With r²SCAN with HSE06 band edges, we obtain for a Co3Os gate on a-ZrO2 (remark: a learned potential made the glass; doubtful) an EF − Ev at the interface of 3.446 eV.
Calculations on Cmcm YBO3(100) on P6222 CrSi2(10-10) with r²SCAN+rVV10 yield a shortest distance across the interface of 2.00 Å.
With r²SCAN with HSE06 band edges, we obtain for Eu on Ge(001) an Ec − EF at the interface of 0.27 eV and an EF − Ev at the interface of 0.38 eV.
Calculations on P63/mmc Ti2GaN(0001) on F-43m SiGe(110) with r²SCAN+rVV10 yield a shortest distance across the interface of 2.49 Å and an interfacial dipole energy of 0.08 eV.
Calculations on HfS3 on SnS2 with HSE06 with r²SCAN's spin-orbit shift yield a calculated band gap of the bottom layer of 2.457 eV and a calculated band gap of the top layer of 1.937 eV.
Calculations on ZrB12 on 3C-SiC(001) with r²SCAN with HSE06 band edges (remark: this method failed its lab check) yield an Ec − EF at the interface of 0.53 eV and an EF − Ev at the interface of 1.69 eV.
With r²SCAN+rVV10, we obtain for CuZn(110) bonded to tetragonal zirconia-type HfO2(101) an interfacial distance of 2.36 Å.
Calculations on Cu3VS4(100) (P-43m) with a NbTe2(10-1) (C2/m) overlayer with r²SCAN+rVV10 with HSE06 band edges (remark: this method failed a lab check: a barrier's change between two metals on one substrate) yield an Ec − EF at the interface of 1.40 eV and an EF − Ev at the interface of 0.60 eV.
With r²SCAN+rVV10 with HSE06 band edges, we obtain for ZnF2(110) (P4_2/mnm) on GaSb(110) (F-43m) a valence band step from the substrate to the film of -5.29 eV and a conduction band step from the substrate to the film of 0.25 eV.
With r²SCAN+rVV10, we obtain for Ti(0001) bonded to β-silicon nitride-type Si3N4(10−10) an interfacial distance of 1.76 Å.
Calculations on C2/m TaSb2(20-1) on I41/amd ZrSiO4(110) with r²SCAN+rVV10 (remark: this method failed a lab check: work of separation) yield a separation work of 0.33 J/m2.
Calculations on W(110) on InTaO4(−111) (wolframite structure) with r²SCAN+rVV10 with HSE06 band edges yield an Ec − EF at the interface of 1.92 eV.
With r²SCAN+rVV10 with HSE06 band edges, we obtain for TlCl(110) (Pm-3m) on ZnTe(110) (F-43m) a valence band step from the substrate to the film of -1.02 eV and a conduction band step from the substrate to the film of -0.79 eV.
With r²SCAN with hybrid band edges, we obtain for a-P0.8Dy0.2O1.67N0.42/GaN (remark: a learned potential made the glass; 4f levels left out) a hole tunneling barrier of 0.778 eV.
With r²SCAN+rVV10, we obtain for TbZn(110) (Pm-3m) on a LaS(100) (Fm-3m) substrate a separation work of 1.20 J/m2, a shortest distance across the interface of 2.73 Å and a ΔΦ (film relative to the substrate) of 1.64 eV.
With r²SCAN+rVV10 with HSE06 band edges, we obtain for Cu3NbS4(110) (P-43m) on GaAs(110) (F-43m) a valence band step from the substrate to the film of -0.78 eV and a conduction band step from the substrate to the film of 0.49 eV.
Calculations on Bi2SiO5(100) (Cmc2_1) on PtP2(110) (Pa-3) with r²SCAN+rVV10 with HSE06 band edges yield a valence band step from the substrate to the film of -2.13 eV.
With r²SCAN+rVV10, we obtain for I41/amd Sn(100) on P-6m2 MoC(10-10) a separation work of 2.06 J/m2, a shortest distance across the interface of 2.23 Å and a ΔΦ (film relative to the substrate) of -1.27 eV.
With r²SCAN+rVV10, we obtain for InP(110) (F-43m) on a Lu2O3(110) (Ia-3) substrate a separation work of 0.74 J/m2, a shortest distance across the interface of 2.20 Å and an interfacial dipole energy of 1.48 eV.
Calculations on Si(001)/NiSi(212) heterointerface with P atoms occupying Si sites (impurity sheet density 1.69×10¹⁴ cm⁻²) with DFT-HSE06 (remark: a nearly equal site gives another shift; the contact is strongly strained; the reference site may not be converged; an idealized interface; the same calculation in r2SCAN failed its lab check) yield a ΔE_seg (bulk Si → interface) of -0.83 eV, a dopant energy at the interface relative to that in bulk NiSi of -0.65 eV and an E(impurity in NiSi) − E(impurity in Si) of -0.18 eV.
Calculations on BeS(110) (F-43m) on Ca2SnO4(101) (Pbam) with r²SCAN+rVV10 with HSE06 band edges yield a valence band step from the substrate to the film of 1.42 eV and a conduction band step from the substrate to the film of 1.02 eV.
With r²SCAN+rVV10 with HSE06 band edges, we obtain for BP(110) (F-43m) on Y2SiO5(20-1) (C2/c) a valence band step from the substrate to the film of 3.00 eV and a conduction band step from the substrate to the film of -1.61 eV.
With DFT-r2SCAN, we obtain for PdSn3 on F-terminated diamond(111) an interface energy of -5.09 J/m2.
Calculations on R-3m Sb(0001) on F-43m GaN(110) with r²SCAN+rVV10 with HSE06 band edges (remark: this method failed a lab check: a barrier's change between two metals on one substrate) yield an Ec − EF at the interface of 1.14 eV and an EF − Ev at the interface of 1.86 eV.
With r²SCAN+rVV10, we obtain for Cu(111) on Hf-ended SrHfO3(010) (orthorhombic perovskite structure) an interfacial distance of 2.19 Å.
With r²SCAN+rVV10, we obtain for TiO(001) (C2/m) on a BeSe(110) (F-43m) substrate a shortest distance across the interface of 1.59 Å and an interfacial dipole energy of -1.09 eV.
With r²SCAN+rVV10 with HSE06 band edges, we obtain for PtSeTe on MoSeS a conduction band step from the bottom layer to the top layer of 0.529 eV.
With r²SCAN+rVV10, we obtain for HfZrO4(001) (P2_1) on a TiC(100) (Fm-3m) substrate (remark: this method missed its lab check) an ion-clamped dielectric constant of the film perpendicular to its plane of 4.79.
Calculations on InGaAs2(001) (P-4m2) [zincblende (100)] on NdSe2(100) (P2_1/c) with r²SCAN+rVV10 with HSE06 band edges (remark: 4f levels left out) yield a valence band step from the substrate to the film of 0.57 eV and a conduction band step from the substrate to the film of 0.69 eV.
Calculations on BaNiO3(10-10) (P6_3/mmc) on Al4C3(0001) (R-3m) with r²SCAN+rVV10 with HSE06 band edges yield a valence band step from the substrate to the film of -1.97 eV and a conduction band step from the substrate to the film of -0.91 eV.
With DFT-r2SCAN, we obtain for MoSi2 on Si(111), with segregated Pd an interface energy of 1.31 J/m2.
Calculations on GaSe(0001) (P6_3/mmc) on a Bi2O2Se(101) (I4/mmm) substrate with r²SCAN+rVV10 yield a separation work of 0.27 J/m2, a shortest distance across the interface of 3.36 Å and an interfacial dipole energy of 0.01 eV.